DFT results

DFT (r2SCAN) gives interstitial F (F_i) diffusion in β-Ga2O3 [C2/m] (path: the lowest for long-range travel along one line, charge -1) (remark: not checked against measurements) a diffusion barrier at -1.5% volume change under isotropic (hydrostatic) strain of 0.475 eV, a diffusion barrier at +1.5% volume change under isotropic (hydrostatic) strain of 0.544 eV, a diffusion barrier at -2% equibiaxial strain in the (001) plane of 0.479 eV, a diffusion barrier at +2% equibiaxial strain in the (001) plane of 0.575 eV, a migration barrier E_m, uniaxially stressed along [100] to -1% strain of 0.445 eV and a migration barrier E_m, uniaxially stressed along [100] to +1% strain of 0.573 eV.
harmonic transition-state theory on r2SCAN+rVV10//rev-vdW-DF2 predicts that SiH4* + Cl* → SiH3* + HCl* on the Si-terminated TiSi(210) surface (b < c < a) (remark: the same calculation in rev-vdW-DF2 missed its lab check on barriers; only an estimate, as no saddle converged) has a log₁₀(k_1/s⁻¹), forward step, per site with θ = 1 for each adsorbed reactant, T = 200 °C of -0.5, a log₁₀(k_1/s⁻¹), forward step, per site with θ = 1 for each adsorbed reactant, T = 300 °C of 2.2, a log₁₀(k_1/s⁻¹), forward step, per site with θ = 1 for each adsorbed reactant, T = 400 °C of 4.1 and a common logarithm of the rate constant of the back reaction in s⁻¹ per site, at 300 °C and unit coverages of 11.4.